Calculated properties

DFT (PBEsol) gives tetragonal CaRhSi(100) surface (space group P4/nmm, no. 129) (14.3 Å film) a near-Fermi-level density of states (DOS, window half-width ≈ 0.2 eV) of 0.587 states/eV per atom. DFT (r2SCAN) predicts that a neutral chromium vacancy defect (site 2 of 2) in tetragonal Cr<sub>2</sub>Ti<sub>2</sub>NbN<sub>5</sub> (space group I4mm, no. 107) (50-atom cell) (remark: not the ground state) has a near-Fermi-level density of states (DOS, window half-width ≈ 0.4 eV) of 0.308 states/eV per atom, a spin polarisation near the Fermi level of -7.68 % and a maximum spin magnetic moment on a single atom of 2.524 μB. BEEF-vdW predicts that gallium substituting for platinum in cubic lithium hexahydridoplatinate(IV) (Li<sub>2</sub>PtH<sub>6</sub>) (space group Fm-3m, no. 225) (1 in 8) has a net magnetic moment of the simulation cell (spin only) of 0.999 μB and a maximum spin magnetic moment on a single atom of 0.070 μB. MS1 gives tetragonal MgTiTa (space group P4/nmm, no. 129) a near-Fermi-level density of states (DOS, window half-width ≈ 0.4 eV) of 0.934 states/eV per atom.